GGA-PBEsol gives scandium indium gallium nitride (Sc₂In₃GaN₆) [C2/m] a polycrystalline shear wave velocity of 3.941 km s⁻¹ and a θD from elastic constants of 576.5 K.
MACE-MPA-0 (machine-learned potential) predicts that Sr6As3I2Cl [C2/m] has a polycrystalline shear wave velocity of 1.993 km s⁻¹ and a θD from elastic constants of 201.1 K.
PET-MAD-S 1.6 (machine-learned potential) gives Fr₂PI₃Br₂ [Cm] a polycrystalline shear wave velocity of 1.136 km s⁻¹ and a θD from elastic constants of 106.0 K.
GGA-PBEsol gives Zr5Sn3O16 [P1] a polycrystalline shear wave velocity of 3.799 km s⁻¹ and a θD from elastic constants of 566.3 K.
GGA-PBEsol gives Al₃AsSb₂ [P3m1] a polycrystalline shear wave velocity of 2.768 km s⁻¹ and a θD from elastic constants of 305.3 K.
HISS gives Na₂Ga₂SSe₃ [C2] a polycrystalline shear wave velocity of 1.880 km s⁻¹ and a θD from elastic constants of 213.8 K.
GGA-PBEsol predicts that francium rubidium potassium hydride (Fr₂RbK₃H₆) [Cm] has a polycrystalline shear wave velocity of 1.613 km s⁻¹, a θD from elastic constants of 179.2 K and a harmonic mean of the directional hole effective masses of 0.701 m_0.
EAM (force field) predicts that the W-Ta-Mo compound W₃Ta₄Mo₅ [Imm2] has a polycrystalline shear wave velocity of 2.709 km s⁻¹ and a θD from elastic constants of 355.0 K.